Computed values

compound  space group  theory  calculated density [g/cm³]  energy above the convex hull of competing phases [meV atom⁻¹]  cohesive energy (E$_{coh}$) [eV/atom]  electronic DOS g(E$_{F}$) [per eV per atom]  expt.
SnCuLu  P6$_{3}$mc  DFT-PBE  9.48  -88  4.16  0.15  -
Nb$_{3}$CoS$_{6}$  P6$_{3}$22  DFT-r2SCAN  5.03  -22  5.38  0.34  density = 5.14 g/cm³ (X-ray)